Calculated properties

amorphous InGaZnO4 (cooled at 3 K/ps), Ga atom (bonded to 4 O; 3.49 Å from the defect) at an O vacancy holding two H (charge +2; as one H on metal and a hydroxyl; the missing O was bonded to 1 In, 1 Ga and 1 Zn; nearest metals In at 2.0 Å, Ga at 2.0 Å, Zn at 2.5 Å, Zn at 2.9 Å and Ga at 2.9 Å) by LAK on r2SCAN geometries (remark: such values missed their lab check; a learned potential made the glass; the sign means little, as η is near 1) -> quadrupole interaction constant C_Q of the ⁷¹Ga nucleus 16.9 MHz